DFT results

Q: What does GGA-PBEsol give for a neutral N vacancy in δ′-NbN (periodic cell with 36 atoms)?
A: The mean outward shift of the defect site's first shell of neighbours is 0.003 Å and the largest shift of a host atom is 0.031 Å.

Q: What does HSE06@PBE give for a (11-20) slab of InGaN2 in P3m1 (5.0 Å thick)?
A: The electron affinity is 4.5 eV.

Task: estimate the GGA-PBEsol result for AlIn3PAs3 in Pm.
Answer: mean distance from In to its 4 nearest neighbours 2.602 Å and mean distance from Al to its 4 nearest neighbours 2.465 Å

Q: What does GGA-PBEsol give for a (11-20) slab of FeCo5 in P-6m2 (4.9 Å thick)?
A: The mean distance to the nearest neighbour is 2.351 Å, the distance between the film's outermost nuclei is 3.688 Å and the shortest distance between two atoms is 2.342 Å.

Q: What does GGA-PBE give for a (11-20) slab of FePtNi in P3m1 (5.3 Å thick)?
A: The density of states within about 0.2 eV of the Fermi level is 1.148 states/eV per atom, the spin polarisation near the Fermi level is -63.54 % and the largest spin moment on one atom is 3.056 μB.

Task: estimate the GGA-PBEsol result for a (110) slab of Nb2RuPt in P4/mmm (6.0 Å thick).
Answer: computed band gap 0.0 eV

Task: estimate the GGA-PBEsol result for HfTa2Si6 in C222.
Answer: density of states within about 0.2 eV of the Fermi level 0.211 states/eV per atom

Task: estimate the GGA-PBEsol result for a (111) film of CoSi2 (~9 Å thick, outermost Si replaced by V).
Answer: mean distance to the nearest neighbour 2.296 Å, height between the outermost atoms 7.624 Å and distance from a replaced site to the nearest atom of the rest of the film 2.304 Å

Task: estimate the PET-OMAD-S (machine-learned potential) result for In5AlN2Sb4 in Pm.
Answer: bulk modulus 56 GPa

Q: What does GGA-PBE give for Co replacing Fe in B2 TiFe (doped with 25% cobalt)?
A: The density of states within about 0.4 eV of the Fermi level is 0.603 states/eV per atom, the spin polarisation near the Fermi level is 26.47 %, the net spin moment of the cell is 0.826 μB and the largest spin moment on one atom is 0.756 μB.

Q: What does GGA-PBEsol give for NaLiC2 in Imm2?
A: The volume is 15 Å³/atom.

Task: estimate the rev-vdW-DF2 result for PbSiSe3 in R3m.
Answer: lattice constant a 3.663 Å

Q: What does GGA-PBEsol give for a neutral native Sc interstitial in ScAgGe in P31m (27 atoms per supercell, pure elements as reference) (remark: doubtful: a label or description may not fit the structure that was computed)?
A: The formation energy is 3.2 eV.

Task: estimate the GGA-PBEsol result for a sheet of AlBP2.
Answer: mean in-plane Young's modulus of the sheet 81.83 N/m

Task: estimate the GGA-PBEsol result for a (110) slab of B3 AlP (15.5 Å thick).
Answer: electron affinity 4.6 eV

Task: estimate the PBE+D3(BJ) result for a neutral native W interstitial in TaW3Se8 in Pmm2 (24 atoms per supercell, pure elements as reference).
Answer: formation energy 2.8 eV

Q: What does r²SCAN give for a neutral As-on-Ga antisite in CuAu-ordered Ga2PAs in P-4m2 (32-atom cell, from the pure elements)?
A: The formation energy is 2.7 eV.

Q: What does rVV10 give for HfGeW2O10 in Pmm2 (remark: doubtful: it includes the strain energy of another functional's geometry)?
A: The formation energy is -2.3 eV/atom.

Task: estimate the GGA-PBEsol result for a (10-10) slab of L11 NiCu (3.6 Å thick).
Answer: work function 4.9 eV

Q: What does GGA-PBEsol give for a (11-20) slab of LiMg7 in P-6m2 (6.3 Å thick) (remark: doubtful)?
A: The density of states within about 0.2 eV of the Fermi level is 0.499 states/eV per atom.

Q: What does GGA-PBEsol give for Ti replacing Zr in HfZrCN in R3m (site fraction 1/7)?
A: The substitution energy is 0.4 eV.

Q: What does vdW-DF2 give for Cl replacing C in Hf2TiCN2 in P3m1 (site fraction 1/4) (remark: doubtful: it includes the strain energy of another functional's geometry)?
A: The substitution energy is 2.0 eV.

Task: estimate the GGA-PBE result for PtPdZn2 in Cmcm.
Answer: density of states within about 0.2 eV of the Fermi level 0.191 states/eV per atom

Q: What does GGA-PBEsol give for a (010) slab of Sc4InN5 in Immm (4.5 Å thick)?
A: The ionization potential is 3.9 eV.